According to r2SCAN+rVV10, LiNaTeSe$_3$ (P2$_1$/m) has a formation energy from the elements of -0.71 eV/atom.